Simulation summary

Task: estimate the DFT-r2SCAN result for Na2MgSiO4 (#33).
Answer: valence-band separation Ev1 − Ev2 0.00 eV

Task: estimate the r2SCAN+rVV10 result for C6H12N2O8S3Zn (#4).
Answer: valence-band separation Ev1 − Ev2 0.00 eV

Task: estimate the DFT-r2SCAN result for Li10Zn4O9 (P42/nmc).
Answer: valence-band separation Ev1 − Ev2 0.00 eV

Q: What does DFT-r2SCAN give for silver magnesium scandium fluoride (Ag2MgScF7) (#44)?
A: The valence-band separation Ev1 − Ev2 is 0.00 eV.

Q: What does r2SCAN+rVV10 give for MoTeSe (#160)?
A: The valence-band separation Ev1 − Ev2 is 1.25 eV.

Q: What does r2SCAN+rVV10 give for barium cerium sulfide (Ba4CeS6) (#167)?
A: The valence-band separation Ev1 − Ev2 is 0.00 eV.

Q: What does r2SCAN+rVV10 give for thallium praseodymium yttrium telluride (Tl3PrY2Te6) (#12)?
A: The valence-band separation Ev1 − Ev2 is 0.91 eV.

Task: estimate the DFT-r2SCAN result for silver bismuth oxide (AgBi3O6) (#10).
Answer: valence-band separation Ev1 − Ev2 0.02 eV

Task: estimate the r2SCAN+rVV10 result for SnH2I2 (#12).
Answer: valence-band separation Ev1 − Ev2 0.78 eV

Q: What does r2SCAN+rVV10 give for cesium sodium samarium bromide (Cs2NaSmBr6) (#225)?
A: The valence-band separation Ev1 − Ev2 is 0.00 eV.

Q: What does r2SCAN+rVV10 give for C3H10CaCl2N2O4 (#2)?
A: The valence-band separation Ev1 − Ev2 is 0.00 eV.

Q: What does r2SCAN+rVV10 give for Cs2HgBr4 (cesium tetrabromomercurate(II)) (#14)?
A: The valence-band separation Ev1 − Ev2 is 0.00 eV.

Q: What does DFT-r2SCAN give for barylite-1O (BaBe2Si2O7)?
A: The valence-band separation Ev1 − Ev2 is 0.00 eV.

Task: estimate the DFT-r2SCAN result for ordered Mg0.5Zn0.5S (#31).
Answer: valence-band separation Ev1 − Ev2 0.00 eV

Task: estimate the r2SCAN+rVV10 result for C4H4Mo2N2O6 (#61).
Answer: valence-band separation Ev1 − Ev2 0.00 eV

Q: What does DFT-r2SCAN give for radium beryllium arsenide (RaBe2As2) (#139)?
A: The valence-band separation Ev1 − Ev2 is 0.00 eV.

Q: What does DFT-r2SCAN give for scandium selenide (ScSe2) (#12)?
A: The valence-band separation Ev1 − Ev2 is 0.63 eV.

Task: estimate the DFT-r2SCAN result for K2Pd(SCN)4 (P21/c).
Answer: valence-band separation Ev1 − Ev2 0.00 eV

Q: What does DFT-r2SCAN give for YScO3 (yttrium orthoscandate) (#74)?
A: The valence-band separation Ev1 − Ev2 is 0.48 eV.

Task: estimate the DFT-r2SCAN result for calcium lanthanum hydride (CaLa2H8) (#71).
Answer: valence-band separation Ev1 − Ev2 1.00 eV

Q: What does DFT-r2SCAN give for NaGeH (#11)?
A: The valence-band separation Ev1 − Ev2 is 1.01 eV.

Q: What does DFT-r2SCAN give for K2AgF3 (Immm)?
A: The valence-band separation Ev1 − Ev2 is 0.01 eV.

Task: estimate the DFT-r2SCAN result for SrReO4Cl (#12).
Answer: valence-band separation Ev1 − Ev2 0.20 eV

Q: What does DFT-r2SCAN give for CsNa(SH)2 (I4/m)?
A: The valence-band separation Ev1 − Ev2 is 0.24 eV.

Q: What does DFT-r2SCAN give for Ti4Fe8GeSi3 (R-3m)?
A: The valence-band separation Ev1 − Ev2 is 0.00 eV.

Task: estimate the r2SCAN+rVV10 result for ordered CuI0.5Br0.5 (#122).
Answer: valence-band separation Ev1 − Ev2 0.00 eV

Q: What does DFT-r2SCAN give for BaSi6N8 (#44)?
A: The valence-band separation Ev1 − Ev2 is 0.43 eV.

Task: estimate the DFT-r2SCAN result for Zr2N2Se (#164).
Answer: valence-band separation Ev1 − Ev2 0.25 eV

Q: What does DFT-r2SCAN give for cesium lithium thallium fluoride (Cs2LiTlF6) (#225)?
A: The valence-band separation Ev1 − Ev2 is 0.00 eV.

Task: estimate the r2SCAN+rVV10 result for rubidium sodium indium bromide (Rb2NaIn3Br6) (#12).
Answer: valence-band separation Ev1 − Ev2 0.00 eV

Task: estimate the DFT-r2SCAN result for Sc2Se3 (scandium sesquiselenide) (#167).
Answer: valence-band separation Ev1 − Ev2 0.03 eV

Q: What does DFT-r2SCAN give for rubidium rhenium sulfide (Rb2Re3S6) (#15)?
A: The valence-band separation Ev1 − Ev2 is 0.06 eV.